Simulation summary

Formula	Case	Theory	Bader charge on Ti in the ground state [e]
p(2×2) asymmetric-dimer reconstruction of clean Ge(100)	Ti atom (bonded to 4 N, and to Ge of the surface) of intact adsorbed Ti(NMe2)4, adsorption density 0.78 nm⁻²	r2SCAN on r2SCAN+rVV10 geometries	1.95